DFT results

| formula | symmetry | method | result |
|---|---|---|---|
| LiMg2Zr | P-6m2 | PBEsol | logarithmic mean energy of the phonons that couple 13.6 meV; London penetration depth without defects 54 nm; coherence length without defects 210 nm; spread of the superconducting gap over the Fermi surface 154 %; product of λ and the phonons' mean square energy 168 meV² |
| NbP3O10 | P-1 | r2SCAN, of the electrons alone, at long wavelengths | refractive index 1.620; birefringence 0.073 |
| BaSr | P-6m2 | PBEsol | volume 55 Å³/atom |
| Hf3HgB4 | P-6m2 | r²SCAN | volume 13 Å³/atom |